DFT-r2SCAN run on Fe4 Mn1 Ni1 (010) surface (Amm2), slab thickness = 5.7 Å (remark: doubtful) finished: work function = 3.94 eV
DFT-PBEsol run on Ba2 Rh2 Zn1 (11-20) surface (R-3m), slab thickness = 4.4 Å finished: work function = 2.75 eV
DFT-PBEsol run on GdCu, (110) film, about 12 Å thick finished: work function = 3.14 eV
DFT-PBEsol run on Ir2 Pt1 (010) surface (Cmcm), slab thickness = 11.6 Å finished: work function = 5.74 eV
DFT-PBEsol run on Au1 Hf3 Sb2 Zr3 (10-10) surface (P-62m), slab thickness = 6.7 Å finished: work function = 4.01 eV
DFT-r2SCAN run on Cu1 Mo1 Zr2 (110) surface (P4/mmm), slab thickness = 4.7 Å finished: work function = 3.89 eV
DFT-r2SCAN run on Ba3 Ge2 In2 (100) surface (Immm), slab thickness = 11.2 Å finished: work function = 3.16 eV
vdW-DF-cx run on TiGa2 (I41/amd), (001) surface, 6.0 Å film finished: work function = 4.00 eV
BEEF-vdW run on USi (uranium monosilicide) (Pnma), (010) slab, slab thickness = 5.2 Å finished: work function = 3.95 eV
DFT-HSE06 run on Pt3 S2 Se3 Te1, substitutional P on the Se site (site 3 of 3) in a sheet, 1 out of 9 (remark: doubtful) finished: work function = 5.20 eV
r2SCAN+SOC run on Ir3RhAl4 (I4/mmm), (100) surface, 6.3 Å film finished: work function = 4.98 eV
DFT-HSE06 run on La2 P1 Sb2 Sc2 (100) surface (I4/mmm), slab thickness = 7.2 Å finished: work function = 3.22 eV
WC run on Au1 Sb1 Sn1 (001) surface (P2_13), slab thickness = 10.0 Å finished: work function = 4.37 eV
DFT-PBEsol run on Ga1 Ir2 W1 (110) surface (P4/mmm), slab thickness = 4.0 Å finished: work function = 4.93 eV
MVS run on VPd3 (P63/mmc), (0001) surface, 6.6 Å film finished: work function = 4.67 eV
DFT-r2SCAN run on Sc3RhAl3Si2 (P-62m), (10-10) surface, 22.8 Å film finished: work function = 3.45 eV